Calculated properties

hexagonal Ta4Ni3 (P6/mmm, hexagonal) by EAM (force field) -> elastic constant C44 15.21 GPa, Poisson's ratio (Hill average) 0.375, longitudinal speed of sound in a polycrystal 3.712 km/s, transverse speed of sound in a polycrystal 1.660 km/s, elastic Debye temperature 227.4 K
tetragonal BaCu2BP (I4mm, tetragonal), in the BaIr2BP lattice by LDA -> calculated band gap 0.00 eV
cubic HfZn7 (Fm-3m, cubic) by r2SCAN -> density 8.449 g/cm³, mean distance to the nearest neighbour 2.806 Å, lattice constant a 7.938 Å, mean distance from the Zn site to its 12 nearest neighbours 2.806 Å
trigonal RbNaCdF6 (P312, trigonal), +4.5% shear, axes [11-20] and [0001] by r²SCAN+D3(BJ) -> density of states within about 0.2 eV of the Fermi level 1.217 states/eV per atom